## ionizing electron–molecule collision e + Sb(SiH₃) → SiH₃ + Sb⁺ + 2e in the gas phase
PBE0-D3(BJ)//ωB97X-D3(BJ) results
remark: not checked against measurements; an atom's spin-orbit lowering may be too small
thermochemical threshold energy at 0 K: 10.97 eV

## clean C54 TiSi₂(001) surface, surface Ti atom (bonded to 8 Si, and to C of the adsorbate; level with the adsorbate-free surface's top heavy atom) beside intact adsorbed pyridine, coverage 0.64 per nm²
r2SCAN on r2SCAN+rVV10 geometries results
remark: the thin slab distorts; the surface is metastable, as it has a lower form
Bader charge of Ti (ground state): 1.26 e
Bader charge of Ti (with the core hole, counting its charge): 0.87 e

## amorphous In-Zn oxide (In:Zn = 1:3), O atom (bonded to 2 In and 2 Zn at 1.95 to 2.15 Å), defect-free, quenched sample 3
LAK on r2SCAN geometries results
remark: such values missed their lab check; a learned potential made the glass; the sign means little, as η is near 1
quadrupole coupling C_Q of ¹⁷O: 2.56 MHz

## amorphous Si₂N₂O with one added Sb atom, charge +2, Fermi level at mid-gap, mean over cells' lowest sites
HSE06 on r2SCAN geometries results
remark: not checked against measurements; a learned potential made the glass; the guest binds to a flaw of the glass in some cells
solution energy (against a free Sb atom): 1.48 eV

## OH-terminated amorphous SiO₂ (4.1 OH nm⁻²), Br atom (in Br2Hf; bonded to Hf; one of 2 alike) of the adsorbed product of the step O-H* + O-HfBr3* → (O)2HfBr2* + HBr (earlier: HfBr4 binds at O-H and loses Br as HBr), coverage 0.69 per nm²
HSE06 ΔSCF on r2SCAN+rVV10 geometries results
remark: its lab check passed, but had no case like this; one small patch, and a learned potential made the glass; the surface is metastable, as it has a lower form; the product may have lower forms
core-level Br 3d5/2 binding energy (from the vacuum level of the adsorbate-free surface, calibrated to one measured line): 75.59 eV

## clean silicon (001) 2×1 surface under an equibiaxial in-plane strain of +3.0%, reaction Ge (adatom) + Si (top layer) → Ge (top layer) + Si (adatom) (incorporation of an adatom), 2.51 nm² cell
HSE06-D3(BJ)//r2SCAN+rVV10 results
remark: not checked against measurements; includes a change in the dimers' buckling and spins
incorporation energy (negative if favourable): 0.17 eV

## AlN (aluminum nitride), As substitutional on Al, charge -3, spin 1/2, about C1 symmetry, nucleus: Al with 4 N at 1.84 to 1.92 Å, 2.73 Å from the atom with the most spin
r2SCAN on HSE06 geometries results
remark: this charge is never the stable one; the isotropic part lacks core polarization
isotropic ²⁷Al hyperfine coupling a: -8.75 MHz
axial ²⁷Al hyperfine coupling b (A∥ = a + 2b): 1.26 MHz

## low-density a-InGaZnO₄ model with ρ = 5.53 g·cm⁻³, Ga atom (bonded to 5 O; to 4 O without the defect; 2.37 Å from the defect) at interstitial H (charge -1; as a hydroxyl; nearest metals Ga at 2.4 Å, Zn at 2.5 Å, Ga at 2.7 Å, In at 2.9 Å and Zn at 3.0 Å)
HSE06 on r2SCAN geometries results
remark: such values missed their lab check; a learned potential made the glass; metals trap two of the electrons, and in HSE06 such forms are almost never as stable as charge +1; includes a lasting rearrangement of the glass
quadrupole coupling C_Q of ⁷¹Ga: 16.2 MHz

## Ir(111), with a quarter layer of O in fcc hollows (2×2), O atom (in C4O4W; bonded to C; O-C 1.15 Å; one of 3 alike) of reacted W(CO)6 (split into C4O4W (on Ir and O) and 2 × CO (on Ir)), coverage 0.98 per nm²
RPBE ΔSCF on r2SCAN+rVV10 geometries results
remark: its lab check passed, but had no case like this; other products may be lower
core-level O 1s binding energy (from the Fermi level, calibrated to one measured line): 531.72 eV

## beta-Si₃N₄ (P6₃/m, no. 176), defect pair of a Si-on-N antisite and a Mg substitutional on Si, charge -2, C1 but nearly Cs symmetry, local vibrational mode: the highest of 4 found about its light atoms, mostly of atoms other than the defect's Mg
DFT-r2SCAN results
remark: further local modes may be missing
harmonic wavenumber: 1213 cm-1
harmonic wavenumber (¹⁵N in place of ¹⁴N at an N 1.88 Å from the defect's Mg): 1182 cm-1

## loss of one O atom from adsorbed HCO to the Co/Si-terminated CoSi(100) surface, leaving CH* and O*
harmonic transition-state theory on rev-vdW-DF2 results
remark: this method missed its lab check on barriers
log10 of the forward rate constant in s⁻¹ (200 °C): 4.5
log10 of the forward rate constant in s⁻¹ (300 °C): 6.0
log10 of the forward rate constant in s⁻¹ (400 °C): 7.0
log10 of the backward rate constant in s⁻¹ (300 °C, per site at unit coverages): 2.5

## GaSb (gallium antimonide) (F4̄3m, no. 216), CTB on (111), a rotation twin, under 3% tensile strain along the plane's normal, counting the work against that constant stress
LDA on r2SCAN geometries results
step in an electron's potential energy across the fault (going towards the cation face): -0.013 eV

## amorphous In-Ga oxide (In:Ga = 1:1), O atom (bonded to 1 In and 2 Ga; 2.60 Å from the defect) at interstitial H (charge -1; as a hydroxyl; nearest metals Ga at 2.4 Å, In at 2.6 Å, In at 2.7 Å, Ga at 2.8 Å and Ga at 2.9 Å)
DFT-r2SCAN results
remark: not checked against measurements; a learned potential made the glass; the structure isn't a minimum in HSE06; metals trap two of the electrons, and in HSE06 such forms are almost never as stable as charge +1; includes a lasting rearrangement of the glass; without the cell's charged background, about 0.2 eV higher per unit of positive charge; with the core hole its sign may differ
initial-state O 1s binding-energy shift (relative to its element's mean in the defect-free film): 0.45 eV
initial-state O 1s binding-energy shift (relative to the same atom without the defect): 0.03 eV

## Co(CO)₂* fragmentation step giving Co(CO)* + CO* on an Co(0001) slab
harmonic transition-state theory on r2SCAN+rVV10//rev-vdW-DF2 results
remark: the same calculation in rev-vdW-DF2 missed its lab check on barriers
log10 of the forward rate constant in s⁻¹ (200 °C): 11.1
log10 of the forward rate constant in s⁻¹ (300 °C): 11.4
log10 of the forward rate constant in s⁻¹ (400 °C): 11.7
log10 of the backward rate constant in s⁻¹ (300 °C, per site at unit coverages): 12.2

## O-vacancy defect near the interface of an amorphous Al₂O₃ film on amorphous In₃GaZn₂O₈, 1.4 Å into the amorphous Al2O3 from interface 2, total charge 0, reaction: the O vacancy + H2 → 2 H on its cations
RPBE results
remark: one path at one site in one model; not checked against measurements
energy of the transition state relative to the neutral site alone and H2 in the gas: 1.96 eV
energy of the final state relative to the neutral site alone and H2 in the gas: -0.08 eV

## a-In₂O₃ with interstitial O, at a site where it rests at charge 0 as a peroxide ion, with O bonded to In at 2.15 Å, In at 2.40 Å, and O bonded to In at 2.20 Å, In at 2.23 Å, In at 2.26 Å
DFT-r2SCAN results
remark: a learned potential made the glass; not checked against measurements, and a related check on crystals missed; one site in one model
transition level above valence band (0/-2): 0.53 eV